Computed values

CH3CHOH adsorbed on W(110) was studied in rev-vdW-DF2, where its O-H bond length within the adsorbate equals 0.98 Å.
CH<sub>2</sub>CH<sub>2</sub>OH/Ru(0001) with 1.9 EtCp nm⁻² preadsorbed (surface cell area 1.59 nm²) was studied in rev-vdW-DF2, where its O-H bond length within the adsorbate equals 0.98 Å.
Within rev-vdW-DF2, SiCl3OH adsorbed on Si-terminated tetragonal MoSi2(112) is found to have a O-H bond length within the adsorbate of 0.99 Å, a O-Si bond length within the adsorbate of 1.62 Å and a longest Si-Cl bond length within the adsorbate of 2.06 Å.